We ran r2SCAN meta-GGA on YCuSnS3 (space group Pnma) and found that its dNN(Cu–S) is 2.28 Å, its dNN(Y–S) is 2.68 Å and its dNN(Sn–S) is 2.72 Å.

When Ca2RhTiO6 (space group P21/c) is calculated with r2SCAN meta-GGA, the volume magnetization μ0M is 0.10 T and the P(EF) is -100 %.

When Ge5Si11 (space group P1) is calculated with r2SCAN shifted to the HSE06 gap, the RI at 589 nm (vibration direction 37° from a) is 3.96, the 589 nm refractive index along an indicatrix axis inclined at 19° to b is 3.97 and the refractive index approximately perpendicular to (001) at a wavelength of 589 nm is 3.98.

When V2Sb (space group I4/mmm) is calculated with r2SCAN meta-GGA, the net magnetic moment μ is 0.0 μ_B/atom.

When FeSb2 (space group I4/mcm) is calculated with r2SCAN meta-GGA, the ωp is 5.16 eV, the vF,rms is 6.75 ×10⁵ m/s, the λ × ρ0 is 14.3 ×10⁻¹⁶ Ω m², the minimum plasma frequency is 4.92 eV, the maximum plasma frequency is 5.61 eV and the ρ0λ along the best axis is 12.8 ×10⁻¹⁶ Ω m².

We ran r2SCAN meta-GGA on Ba2PdZn6Ga (space group R-3m) and found that its volume-specific absorption cross-section σ_abs/V of a small sphere in H₂O (400–700 nm) is 18 μm²/μm³ and its volume-specific absorption cross-section σ_abs/V of a small sphere in H₂O (700–1350 nm) is 4.9 μm²/μm³.

We ran r2SCAN meta-GGA on Y2Ru (space group P-62m) and found that its formation energy from the elements is -0.3 eV/atom.

When RbLiAg2Te2 (space group C2/m) is calculated with r2SCAN+rVV10, the splitting of the top two valence bands is 0.04 eV.

When LaAgO3 (space group R-3c) is calculated with r2SCAN meta-GGA, the orbital-resolved DOS at EF for Ag 4d (eV⁻¹ per Ag atom) is 0.28, the orbital-resolved DOS at EF for La 5d (eV⁻¹ per La atom) is 0.018, the orbital-resolved DOS at EF for La 4f (eV⁻¹ per La atom) is 0.008 and the orbital-resolved DOS at EF for O 2p (eV⁻¹ per O atom) is 0.15.

Experimentally, SnS (orthorhombic) has a refractive index of 3.6 (single crystal, infrared, extrapolated to zero wavelength, excluding lattice and free-carrier parts, infrared reflection). We ran r2SCAN+rVV10 shifted to the HSE06 gap on SnS (space group Cmc2_1) and found that its refractive index at 589 nm for light polarized along a is 4.21, its refractive index nb at 589 nm is 4.52 and its refractive index n in the crystallographic c direction at λ = 589 nm is 4.42.

We ran r2SCAN + spin-orbit coupling on C4H2KN3O (space group P21/c) and found that its valence-band spin splitting is 0.00 meV, its valence-band spin-splitting coefficient α is 0.00 eV Å, its CB spin splitting is 0.00 meV and its CB spin-splitting coefficient α is 0.00 eV Å.

We ran r2SCAN+rVV10 on NaLaS2 (space group R-3m) and found that its principal EFG component Vzz at the Na site is 0.07 ×10²¹ V/m², its EFG asymmetry (Na) is 0.00, its unsigned quadrupole coupling constant (QCC) of Na is 0.175 MHz, its maximum sodium nuclear quadrupole resonance (NQR) frequency is 0.088 MHz, its principal EFG component Vzz at the La site is 4.79 ×10²¹ V/m² and its EFG asymmetry (La) is 0.00.